Crystal & Space group & System & Theory & Remark & Result \\
\hline
rock-salt LiCl & #225 & (110) surface, slab thickness = 16.1 Å & LDA & - & surface energy per unit area 0.47 J/m² \\
GeSi2C2Sn & #8 & antimony on the silicon site (Sb_Si), 1 of 10 replaced & PBEsol & - & a 5.915 Å; b-axis length 11.61 Å; cell length c 3.138 Å; average distance from the impurity site to the 3 nearest atoms 2.116 Å; per-atom volume change ΔV/V0 3.622 % \\
Cu3SSe2 & #63 & chlorine on the selenium site (Cl_Se), 1 of 12 replaced & PBE+D3(BJ) & - & near-Fermi-level density of states (DOS, window half-width ≈ 0.4 eV) 0.444 states/eV per atom \\
MgAg & #166 & - & EAM (force field) & doubtful: it relaxed to a cell whose proportions differ from the given one's by over 8% & minimum optical phonon frequency ω_min at the Γ point (imaginary modes negative) 91.78 cm⁻¹ \\
TiCrC2 & #166 & (11-20) surface, slab thickness = 5.9 Å & r2SCAN+rVV10 & - & E_vac − EF 4.03 eV \\
Hf3CN2 & P-3m1 & neutral Hf vacancy (next to 6 N), 24-atom cell, from the pure elements & BLYP & doubtful: it includes the strain energy of another functional's geometry & E_f 1.60 eV \\
Si3C & #166 & neutral silicon vacancy (V_Si) (next to 1 C), calculated in a cell of 32 atoms & PBEsol & - & near-Fermi-level density of states (DOS, window half-width ≈ 0.4 eV) 0.212 states/eV per atom \\
TiCo5 & #155 & - & PBE & doubtful & product of resistivity and electron mean free path, averaged over directions 11.22 10⁻¹⁶ Ω m²; ρ0λ within the basal plane 10.85 10⁻¹⁶ Ω m²; ρ0λ along c 12.06 10⁻¹⁶ Ω m²; enthalpy of mixing ΔH_mix with respect to pure P63/mmc titanium and P63/mmc cobalt -113.9 meV per atom \\